Computed values

Pb2 Te3 Tl2 [R3̄m]
functional: optB86b-vdW
volume: 35 Å³ per atom

Ca1 Cs1 La1 Te3 [Cmcm], element: Cs
functional: a learned potential, harmonic, on a structure that the potential relaxed and DFT didn't
MLIP-predicted lowest ω_opt(Γ) (< 0 if imaginary): 23 cm-1
ω_max(Γ) (MLIP, no LO-TO splitting): 246 cm-1
minimum phonon frequency over cell-doubling q-points with a machine-learned interatomic potential (negative values denote imaginary frequencies): 13 cm-1
MLIP minimum phonon frequency ω_min (negative if imaginary, otherwise 0): 0 cm-1
phonon ω_max (MLIP): 248 cm-1
average phonon frequency from a machine-learning interatomic potential: 97 cm-1

In4 Li1 Ti1 [Pmmm]
functional: r2SCAN
formation enthalpy: -0.1 eV/atom

H1 N1 Ra1 Sr1 [R3̄m]
functional: r2SCAN+rVV10
pressure dependence of the mean index of refraction d⟨n⟩/dP: 26.74 10⁻³ per GPa
maximum stress-optic constant C: 35.25 per TPa
maximum M_2 (longitudinal acoustic mode): 73.3 10⁻¹⁵ s³/kg
Brillouin figure (n⁷p²/ρv)_max: 1048.4 10⁻⁹ m² s/kg